First-principles data

Within harmonic transition-state theory on optB88-vdW//rev-vdW-DF2, the surface reaction CH2CCHC(CH2)O(ads) + O(ads) → CH2C(O)CHCCH(ads) + OH(ads) on Mo(110) (remark: the same calculation in rev-vdW-DF2 missed its lab check on barriers) is found to have a log10 of the backward rate constant in s⁻¹ (300 °C, per site at unit coverages) of 6.2.

the reaction Ru(CH2CHCH2)2(cod)* → Ru(CH2CHCH2)(CH2CHCH)(cod)* + H* on Ru(0001) (cod: 1,5-cyclooctadiene) was studied in harmonic transition-state theory on RPBE//rev-vdW-DF2 (remark: it probably has a faster way to split), where its log10 of the backward rate constant in s⁻¹ (300 °C, per site at unit coverages) equals -1.7 and its log10 of the reaction probability per collision from the gas (300 °C) equals -9.6.

Within harmonic transition-state theory on optB88-vdW//rev-vdW-DF2, the MoSi2(10-11) surface reaction CH2NH2* → CH2NH* + H* (hexagonal crystal structure, Si-terminated slab) (remark: the same calculation in rev-vdW-DF2 missed its lab check on barriers) is found to have a log10 of the backward rate constant in s⁻¹ (300 °C, per site at unit coverages) of 1.6.

Within harmonic transition-state theory on r2SCAN+rVV10//rev-vdW-DF2, the reaction TiBr4* + SiH3* → TiBr3* + SiH3Br* on Si-terminated C49-TiSi2(021) (axes a < c < b) (remark: the same calculation in rev-vdW-DF2 missed its lab check on barriers; the surface itself rearranges; the barrier may be too low, as DFT didn't follow the whole path; DFT didn't follow the whole path) is found to have a log10 of the backward rate constant in s⁻¹ (300 °C, per site at unit coverages) of 5.4.